First-principles data

Task: estimate the HISS result for the point defect Rh_Mg in MgO3Si post-perovskite (1 out of 12).
Answer: calculated max. energy gap near EF 4.192 eV, calculated occupied-unoccupied gap 4.192 eV, M_tot per cell 1 μ_B and highest spin magnetic moment among all atomic sites 0.726 μ_B
Experimentally, undoped MgO3Si (enstatite, Pbca) has a band gap of 8.8 eV (300 K, normal-incidence specular reflectance).

Task: estimate the r2SCAN result for the (10-10) surface of InSbSe2 (R-3m) (12.0 Å film).
Answer: ionization potential (IP) 4.7 eV

Task: estimate the PBEsol result for an Al2GaP3(10-10) slab (P31m) (t_film = 17.3 Å).
Answer: calculated smallest direct gap 1.631 eV

Q: What does PBEsol give for a CuMo5Nb6(001) slab (Immm) (t_film = 20.2 Å)?
A: The surface energy per unit area is 2.9 J/m^2.

Task: estimate the PBEsol result for C7Mo3Si4 (R3m).
Answer: E_f 0.1 eV per atom

Q: What does HSE06 give for ClLaSe (Pnma)?
A: The calculated max. energy gap near EF is 2.127 eV and the calculated occupied-unoccupied gap is 2.127 eV.

Q: What does PBEsol give for the point defect V_Pt^× (next to 8 Al, 1 Ni and 5 Pt) in Al6IrNi3Pt2 (P4mm) (pure-element reservoirs, 48-atom supercell)?
A: The defect formation energy is 1.4 eV.

Q: What does r2SCAN give for neutral vanadium on the titanium site in NTiV2 (P4/nmm) (32-atom simulation cell)?
A: The mean outward displacement of first-shell atoms from the defect site is -0.007 Å and the largest atomic shift in the host crystal is 0.032 Å.